Simulation summary

DD-PBE0 predicts that a substitutional nitrogen impurity (N_O) in low-density (5.53 g cm⁻³) amorphous InGaZnO₄ (on O site, pre-defect bond distances 1.87 Å to Ga and 2.11/2.24/2.42 Å to In, E_C − E_F = 0, w.r.t. ½N₂ and ½O₂) (remark: a learned potential made the glass; not checked against measurements, and a related check on crystals missed; one site in one model) has a formation energy (charge -1) of 3.41 eV.
RPBE//rev-vdW-DF2 predicts that Ru(OH)F₄ adsorbed on the Ru(0001) surface (remark: the same calculation in rev-vdW-DF2 missed its lab check) has a formation energy (against Ru(s), HF(g), H2O(g) and H2(g)) of 1.18 eV.
HSE06 (relaxed in HSE06) predicts that F on O's site in amorphous In-Ga-Zn oxide (In:Ga:Zn = 2:1:1) (at an O site originally bonded to Zn at 1.98 Å, In at 2.07 Å, In at 2.15 Å, In at 2.28 Å, Fermi level at the conduction band minimum, against ½F2 and ½O2) (remark: a learned potential made the glass; not checked against measurements; one site in one model) has a formation energy (charge +1) of -1.22 eV and a formation energy (charge -1) of -0.28 eV.
r2SCAN meta-GGA gives interstitial O in amorphous In-Zn oxide (In:Zn = 1:3) (at a site where it rests at charge 0 as a peroxide ion, with O bonded to Zn at 2.08 Å, In at 2.27 Å, and O bonded to Zn at 2.02 Å, Zn at 2.02 Å, Zn at 2.05 Å, Fermi level at the conduction band minimum, against ½O2) (remark: a learned potential made the glass; not checked against measurements, and a related check on crystals missed; one site in one model; includes a lasting rearrangement of the glass) a formation energy (charge -2) of -0.10 eV.
rev-vdW-DF2 gives Ni(cyclo[CCHCHCHCH])Cp adsorbed on Ni-terminated δ-Ni2Si(100) (axes b < a < c) (remark: this method missed its lab check) a formation energy (against Ni(s), CH4(g) and H2(g)) of 9.09 eV.
optB88-vdW//rev-vdW-DF2 gives BHI adsorbed on Cu(111) (remark: the same calculation in rev-vdW-DF2 missed its lab check; some starts fell apart, so it may be short-lived) a formation energy (against BH3(g), HI(g) and H2(g)) of -1.54 eV.
HISS predicts that O-vacancy defect near the interface of an amorphous Al₂O₃ film on amorphous SiO₂ (2-coordinated site (all Si) in a-SiO₂, 5.9 Å away from interface 2, E_F at the top of the a-Al₂O₃ valence band, μ set by molecular O₂) (remark: one site in one model; not converged with the cell's size; not checked against measurements) has a formation energy (charge +2) of 0.66 eV and a formation energy (charge +1) of 4.27 eV.
HSE06 hybrid DFT gives V_O in a-In-Ga-Zn-O (In:Ga:Zn = 3:1:1) (mean over 4 sampled sites with 2 In + 1 Ga around O, Fermi level at the conduction band bottom, relative to ½O₂) (remark: a learned potential made the glass; not checked against measurements) a formation energy (charge +2) of 2.37 eV.
HISS predicts that interstitial O in amorphous Ga-Zn oxide (Ga:Zn = 5:1) (at a site where it rests at charge 0 as a peroxide ion, with O bonded to Zn at 2.05 Å, Ga at 2.11 Å, Ga at 2.34 Å, and O bonded to Ga at 1.83 Å, Fermi level at the conduction band minimum, against ½O2) (remark: a learned potential made the glass; not checked against measurements, and a related check on crystals missed; one site in one model) has a formation energy (charge 0) of 1.18 eV and a formation energy (charge -2) of -2.88 eV.
optB88-vdW//rev-vdW-DF2 gives Mo((CH3)3CNH2)N adsorbed on Mo/N-terminated β-Mo2N(001) (remark: the same calculation in rev-vdW-DF2 missed its lab check) a formation energy (against Mo(s), CH4(g), NH3(g) and H2(g)) of 1.88 eV.
HSE06 hybrid DFT predicts that amorphous indium zinc oxide (In:Zn = 1:5) with self-trapped holes forming a peroxide defect of charge +2 (within a few Å of an O atom contributing to the VBM, initially threefold coordinated by Zn (1.89, 1.91, 1.93 Å), electron chemical potential at the CBM, perfect film as reference) (remark: a learned potential made the glass; not checked against measurements, and a related check on crystals missed; one site in one model) has a formation energy (charge +2) of 3.27 eV.
rev-vdW-DF2 gives IrH(PF₃)₂ adsorbed on Si-terminated IrSi(011) (axes b < a < c) (remark: this method missed its lab check) a formation energy (against Ir(s), HF(g), PH3(g) and H2(g)) of -5.87 eV.
HISS predicts that Cl interstitial in amorphous In-Ga-Zn-O (In:Ga:Zn = 1:2:1) (site where the -1 charge state is a chloride anion, Cl coordinated to one Ga at 2.32 Å and two Zn at 2.70 and 2.79 Å, E_F at the conduction band edge, with respect to 1/2 Cl₂) (remark: a learned potential made the glass; not checked against measurements; one site in one model) has a formation energy (charge -1) of -1.07 eV.
rev-vdW-DF2 predicts that PH2 adsorbed on Rh(211) (remark: this method missed its lab check; some starts fell apart, so it may be short-lived) has a formation energy (against PH3(g) and H2(g)) of -2.11 eV.
r²SCAN+rVV10//rev-vdW-DF2 predicts that CH₃CH(CH₃)NCHCO adsorbed on the Ni(111) surface (remark: the same calculation in rev-vdW-DF2 missed its lab check) has a formation energy (against CH4(g), NH3(g), H2O(g) and H2(g)) of 5.03 eV.
r2SCAN meta-GGA predicts that H_i near the m-HfO₂(001)/a-SiO₂ interface (2.3 Å into the monoclinic HfO2 from interface 2, bonded to 1 O at charge +1, bonded to 2 Hf at charge -1, Fermi level at the VBM of monoclinic HfO2, against H2 molecules) (remark: one site in one model; its depth differs with its charge; not checked against measurements) has a formation energy (charge +1) of -2.86 eV and a formation energy (charge -1) of 4.13 eV.
RPBE//rev-vdW-DF2 gives CoCl adsorbed on the (100) face of CoSi terminated by both cobalt and silicon and already bearing 15.4 silicon adatoms per square nanometer (1.56 nm² of surface per periodic cell) (remark: the same calculation in rev-vdW-DF2 missed its lab check on clean surfaces; the surface itself rearranges; the layer rearranges into a higher form than its reference, and a lower one may exist; an adsorbed state may be short-lived; the layer is metastable) a formation energy (against Co(s), HCl(g) and H2(g)) of -0.89 eV.
HSE06 hybrid DFT predicts that a-InGaZnO (In:Ga:Zn = 4:2:3) with one O atom replaced by N (mean over 3 sites with 1 In + 1 Ga + 2 Zn around the defect's anion, Fermi level at the conduction band minimum, against ½N2 and ½O2) (remark: a learned potential made the glass; not checked against measurements, and a related check on crystals missed) has a formation energy (charge -1) of 3.83 eV.
r²SCAN+rVV10//rev-vdW-DF2 gives Al(CH₃CH(CH₃)O)(C₂H₅)/γ-TiAl(110) (Al termination) (remark: the same calculation in rev-vdW-DF2 missed its lab check; the slab's lower magnetic state isn't used) a formation energy (against Al(s), CH4(g), H2O(g) and H2(g)) of 1.11 eV.
RPBE//rev-vdW-DF2 gives Ti(N(CH3)2)2Cp adsorbed on N/Ti-terminated TiN(100) (remark: the same calculation in rev-vdW-DF2 missed its lab check) a formation energy (against Ti(s), CH4(g), NH3(g) and H2(g)) of 9.93 eV.
r²SCAN+rVV10//rev-vdW-DF2 gives OH(ads) on CoSi₂(111) with Si termination (remark: the same calculation in rev-vdW-DF2 missed its lab check) a formation energy (against H2O(g) and H2(g)) of -0.83 eV.
r2SCAN meta-GGA predicts that nitrogen substituting for oxygen in amorphous indium gallium oxide with In:Ga = 1:5 (O site, d(Ga–O) = 1.83, 1.95, 1.95 Å in the defect-free cell, E_F = E_CBM, chemical potentials from ½N₂ and ½O₂) (remark: a learned potential made the glass; not checked against measurements, and a related check on crystals missed; a single hole may be bound too weakly; one site in one model) has a formation energy (charge 0) of 4.50 eV.
rev-vdW-DF2 predicts that atomic Si adsorbed on Mo(110) (remark: this method missed its lab check) has a formation energy (against SiH4(g) and H2(g)) of -1.16 eV.
HSE06 (relaxed in HSE06) gives one added water molecule (whole or as two hydroxyls) in amorphous In-Ga oxide (In:Ga = 1:2) (at a site beside a void where it rests at charge 0 as two hydroxyls, with O bonded to Ga at 1.85 Å, Ga at 1.87 Å, and O bonded to In at 2.18 Å, In at 2.22 Å, Ga at 2.25 Å, Fermi level at the conduction band minimum, against water vapour) (remark: a learned potential made the glass; not checked against measurements, and a related check on crystals missed; without dispersion; one site in one model) a formation energy (charge 0) of -0.18 eV.
RPBE//rev-vdW-DF2 predicts that SiH3 adsorbed on Ni/Si-terminated NiSi(111) precovered with 1.9 acac per nm² (1.54 nm² cell, acac: acetylacetonate) (remark: the same calculation in rev-vdW-DF2 missed its lab check on clean surfaces) has a formation energy (against SiH4(g) and H2(g)) of -0.26 eV.
rev-vdW-DF2 predicts that CCHCH₂O adsorbed on the Pt(111) surface (remark: this method missed its lab check) has a formation energy (against CH4(g), H2O(g) and H2(g)) of 3.77 eV.
optB88-vdW//rev-vdW-DF2 predicts that SiCl₂F on the Ru/Si-terminated CsCl-type RuSi(110) surface (remark: the same calculation in rev-vdW-DF2 missed its lab check) has a formation energy (against HF(g), SiH4(g), HCl(g) and H2(g)) of -4.35 eV.
HSE06 hybrid DFT gives near-interfacial O_i defect in an a-Al₂O₃/a-InGa₃Zn₂O₈ stack (1.2 Å into the amorphous Al2O3 from interface 2, bonded to 1 Ga + 1 O + 1 Zn at charge +2, bonded to 2 Al + 1 Zn at charge -2, Fermi level at the VBM of amorphous InGa3Zn2O8, against O2 molecules) (remark: one site in one model; includes a wider rearrangement of the stack; not converged with the cell's size; not checked against measurements) a formation energy (charge -2) of 4.94 eV.
r²SCAN+rVV10//rev-vdW-DF2 predicts that RuH(PF₃)₃(ads) on RuAl(100) with Al termination (remark: the same calculation in rev-vdW-DF2 missed its lab check) has a formation energy (against Ru(s), HF(g), PH3(g) and H2(g)) of -9.07 eV.
HSE06 hybrid DFT gives an O vacancy holding one H in amorphous In-Ga-Zn oxide (In:Ga:Zn = 4:1:1) (mean over 4 sites with 4 In around the site, Fermi level at the conduction band minimum, against ½O2 and ½H2) (remark: a learned potential made the glass; not checked against measurements) a formation energy (charge +1) of 2.96 eV.
rev-vdW-DF2 gives Al(EtCp)(CH3) adsorbed on Al/Ni-terminated NiAl(110) (remark: this method missed its lab check) a formation energy (against Al(s), CH4(g) and H2(g)) of 6.17 eV.
optB88-vdW//rev-vdW-DF2 predicts that Hf(N(CH3)2)2(NH3) adsorbed on Hf/N-terminated HfN(100) (remark: the same calculation in rev-vdW-DF2 missed its lab check; the program warned about an electronic state) has a formation energy (against Hf(s), CH4(g), NH3(g) and H2(g)) of -0.14 eV.